Simulation summary

We ran LDA on rhombohedral Sn3Te4 (space group R-3m, No. 166) and found that its DOS near EF (about ±0.2 eV) is 0.292 states/eV per atom.
When tetragonal Sn2Cu2Y (space group P4/nmm, No. 129) is calculated with HSE, the DOS near EF (about ±0.2 eV) is 0.264 states/eV per atom.
When Po (space group P3221) is calculated with SCAN+rVV10 (remark: doubtful: it relaxed to a cell whose proportions differ from the given one's by over 8%), the DOS near EF (about ±0.2 eV) is 0.475 states/eV per atom and the ⟨vF⟩ is 10.37 10⁵ m/s.
We ran revTPSS on hexagonal GaNiAgSc (space group P-6m2, No. 187) and found that its DOS near EF (about ±0.2 eV) is 0.521 states/eV per atom.